DFT results

* MgHf2Zr [P4mm], (110) surface, 6.6 Å film: rev-vdW-DF2 average DOS within approximately ±0.2 eV of the Fermi level 1.395 states/eV per atom
* VNi₃(10-10) surface [P6₃/mmc], 8.5 Å film: HISS average DOS within approximately ±0.2 eV of the Fermi level 0.333 states/eV per atom
* Au4Ag3 [Immm], (010) surface, 10.2 Å film: LDA average DOS within approximately ±0.2 eV of the Fermi level 0.266 states/eV per atom
* La₂Fe₃(10-10) surface [P-3m1], 3.5 Å film: HISS average DOS within approximately ±0.2 eV of the Fermi level 0.348 states/eV per atom, spin polarization near the Fermi level -15.69 %, largest on-site spin moment 2.761 μB
* Ag2CuAl2 [R-3m], (10-11) surface, 7.4 Å film: HISS average DOS within approximately ±0.2 eV of the Fermi level 0.365 states/eV per atom
* LiPdH [P4/mmm]: r2SCAN average DOS within approximately ±0.2 eV of the Fermi level 0.137 states/eV per atom
* Ca₂Pd₂Au₃(100) surface [C2/m], 13.4 Å film: PBEsol average DOS within approximately ±0.2 eV of the Fermi level 0.372 states/eV per atom
* Ag₄Zn₅Al [P4/mmm]: BEEF-vdW average DOS within approximately ±0.2 eV of the Fermi level 0.274 states/eV per atom
* La₂Sb [P4/nmm]: PBEsol average DOS within approximately ±0.2 eV of the Fermi level 1.259 states/eV per atom
* Ti₆Ta₂Mo(0001) surface [P-3], 8.4 Å film: r2SCAN (remark: doubtful: the cells may differ in a second way, such as a distortion that only some of them made, so their differences needn't come from the stated change) average DOS within approximately ±0.2 eV of the Fermi level 1.372 states/eV per atom
* Zr2CoNi [P21/m], (010) surface, 8.0 Å film: PBEsol average DOS within approximately ±0.2 eV of the Fermi level 0.870 states/eV per atom
* PtNi₂Cu₅(100) surface [I4/mmm], 7.2 Å film: PBEsol average DOS within approximately ±0.2 eV of the Fermi level 1.001 states/eV per atom
* Ag₅Cu₂ [I4/mmm]: rMS-RPBEl average DOS within approximately ±0.2 eV of the Fermi level 0.279 states/eV per atom
* CaAl₄(100) surface [I4/mmm], 10.7 Å film: PBEsol average DOS within approximately ±0.2 eV of the Fermi level 0.337 states/eV per atom
* Rh₂Si(100) surface [Pnma], 5.4 Å film: r²SCAN+rVV10 average DOS within approximately ±0.2 eV of the Fermi level 0.686 states/eV per atom
* Ti₂RhSi₂(100) surface [C2/m], 8.6 Å film: PBEsol average DOS within approximately ±0.2 eV of the Fermi level 0.760 states/eV per atom